Computed values

Stillinger-Weber (force field) gives monoclinic Cd$_{4}$Hg$_{2}$Se$_{2}$TeS$_{3}$ in C2, No. 5 a lowest optical phonon at the zone centre (negative if imaginary) of 68.11 cm⁻¹.
GGA-PBEsol predicts that Pd6InSn in Fm-3m has a volume of 16 Å³/atom.
GGA-PBEsol gives cubic W$_{3}$Mn in Fm$\bar{3}$m, No. 225 a density of states within about 0.2 eV of the Fermi level of 0.913 states/eV per atom, a spin polarisation near the Fermi level of 35.00 %, a shear modulus (Hill average) of 132.9 GPa, a Young's modulus (Hill average) of 343.7 GPa, an elastic constant C11 of 456.9 GPa and an elastic constant C12 of 187.2 GPa.
TPSS gives BaCu2GaS4 in I-42m a density of states within about 0.2 eV of the Fermi level of 0.484 states/eV per atom.
r²SCAN gives ZrTiAs2 in P63mc a volume of 19 Å³/atom.
GGA-PBEsol gives AsBr6CsLi2 in R-3 (remark: doubtful) a hole mass (harmonic mean over directions) of 2.121 m_e.
HSE gives triclinic Mg$_{2}$Cd$_{2}$Zn$_{2}$Se$_{3}$S$_{3}$ in P1, No. 1 a bulk modulus of 58 GPa.
GGA-PBEsol predicts that rhombohedral Sr$_{2}$RuGa in R3m, No. 160 has a resistivity times mean free path, ρλ (in the basal plane) of 15.89 10⁻¹⁶ Ω m², a resistivity times mean free path, ρλ (along c) of 16.39 10⁻¹⁶ Ω m², a Poisson's ratio (Hill average) of 0.344, a longitudinal speed of sound in a polycrystal of 2.925 km/s, a transverse speed of sound in a polycrystal of 1.426 km/s and an elastic Debye temperature of 150.7 K.
PET-OMat-S (machine-learned potential) predicts that tetragonal La$_{4}$Au$_{3}$Zn in P4/mmm, No. 123 (pressure: 8 GPa) has a volume of 24 Å³/atom.
r²SCAN predicts that monoclinic La$_{4}$Se$_{3}$SCl$_{4}$ in Pm, No. 6 (+1.2% biaxial strain parallel to (001)) has a static dielectric constant of 21.
HSE predicts that trigonal VInSbF$_{6}$ in P3, No. 143 has a calculated band gap of 2.6 eV.
r²SCAN predicts that orthorhombic Mn$_{2}$B$_{2}$Si in Cmmm, No. 65 (-0.8% biaxial strain parallel to (001)) has a density of states within about 0.2 eV of the Fermi level of 0.348 states/eV per atom, an energy relative to the unstrained cell of 2.335 meV/atom and a mean in-plane stress, positive in tension of -5.666 GPa.
GGA-PBEsol predicts that PdNi2InSb in P3m1 has a formation energy of -0.3 eV/atom.
CHGNet 0.3.0 (machine-learned potential) gives PbBiVO5 in P-1 (at 10 GPa) a volume of 14 Å³/atom.
MS2 predicts that Lu2NO in R-3m has a formation energy of -2.5 eV/atom.
r²SCAN predicts that KRbTlI3 in C2/c has a mean distance from K to its 6 nearest neighbours of 3.562 Å and a mean distance from Rb to its 6 nearest neighbours of 3.647 Å.
PET-OMat-S (machine-learned potential) predicts that ScTi3N4 in Cmmm has a shear modulus (Hill average) of 164.4 GPa, a Young's modulus (Hill average) of 404.6 GPa, a Poisson's ratio (Hill average) of 0.231, a longitudinal speed of sound in a polycrystal of 9.623 km/s, a transverse speed of sound in a polycrystal of 5.694 km/s and an elastic Debye temperature of 871.2 K.
HSE gives triclinic MgHgSi$_{2}$As$_{3}$P in P1, No. 1 a calculated smallest direct gap of 1.748 eV and a hole mass (harmonic mean over directions) of 0.264 m_e.
LDA predicts that tetragonal AlP in P4$_{2}$/mnm, No. 136 (+1.5% biaxial strain parallel to (100)) has an energy relative to the unstrained cell of 3.334 meV/atom and a mean in-plane stress, positive in tension of 1.806 GPa.
PET-MAD-S 1.6 (machine-learned potential) gives hexagonal Ti$_{4}$GaGe in P$\bar{6}$m2, No. 187 a lowest optical phonon at the zone centre (negative if imaginary) of 94.66 cm⁻¹.
mBEEF gives LaIr in C2/m a density of states within about 0.4 eV of the Fermi level of 0.869 states/eV per atom.
r²SCAN predicts that Fe3Rh in Pm-3m (remark: not the ground state) has a calculated band gap of 0.0 eV.
PET-OMat-S (machine-learned potential) gives orthorhombic InAlB$_{2}$P$_{4}$ in Pmm2, No. 25 (pressure: 7.5 GPa) a lowest optical phonon at the zone centre (negative if imaginary) of 73.39 cm⁻¹.
HSE gives monoclinic Mn$_{2}$W in C2/m, No. 12 a magnetic moment of 2.3 μB/atom.
r²SCAN predicts that rhombohedral Hf$_{3}$Al$_{2}$B$_{4}$ in R32, No. 155 has a volume of 12 Å³/atom.
QSGW predicts that orthorhombic ordered Sn$_{0.5}$Si$_{0.5}$O$_{2}$ in Cmmm, No. 65 (-1.5% biaxial strain parallel to (001)) has a calculated smallest direct gap of 5.909 eV.
HSE gives 3C-BaOsO$_{3}$ (pressure: 16 GPa) a density of states within about 0.2 eV of the Fermi level of 0.613 states/eV per atom.
PET-MAD-S 1.6 (machine-learned potential) predicts that trigonal Mg$_{2}$Cd$_{4}$S$_{3}$Se$_{3}$ in P3m1, No. 156 has a volume of 26 Å³/atom.
WC gives YAgO2 in P63/mmc a calculated smallest direct gap of 2.719 eV.
DD-r2SCANH gives tetragonal Cs$_{2}$CaI$_{4}$ in I4/mmm, No. 139 (+0.8% biaxial strain parallel to (001)) a calculated smallest direct gap of 6.435 eV.
r²SCAN gives tetragonal ordered Mg$_{0.5}$Hg$_{0.5}$Te in I$\bar{4}$2d, No. 122 (pressure: 1 GPa) a calculated smallest direct gap of 1.324 eV.
r²SCAN gives monoclinic Sn$_{3}$PbS$_{2}$Se$_{2}$ in C2/m, No. 12 a formation energy of -0.5 eV/atom.